GaRh2YSi(100) slab [P4/nmm, #129], 6.1 Å thick film
functional: r2SCAN+SOC
WF: 4.15 eV

InFe2Y2 [P2/m, #10]
functional: HSEsol
theoretical E_gap: 0.00 eV

Al4CoSc2Ge2 [I4/mmm, #139]
functional: DFT (PBEsol)
incompressibility: 104 GPa

Cu2PtC6N8H6 [P-3m1, #164], C_Cu (q = 0), 69-atom simulation cell, with respect to the elemental phases
functional: DFT (LDA)
remark: doubtful: it includes the strain energy of another functional's geometry
energy of formation: 9.01 eV

Mg2Sc3Pd3 [P63/mcm]
functional: HISS
density of states N(E) averaged over approximately EF ± 0.4 eV: 0.590 states/eV per atom

Sc6SbAs3S2 [P-1, #2], As_Sc (q = 0) (next to 3 As and 3 S), 36-atom simulation cell, with respect to the elemental phases
functional: rev-vdW-DF2
remark: doubtful: it includes the strain energy of another functional's geometry
energy of formation: 4.07 eV

L12 Mn3Sb [Pm-3m], (111) surface, 8.7 Å film
functional: LDA+SOC
theoretical E_gap: 0.00 eV

CoTaTe5 [Cmcm, #63]
functional: DFT (r2SCAN)
remark: doubtful: it includes the strain energy of another functional's geometry
ΔHf: -0.24 eV atom⁻¹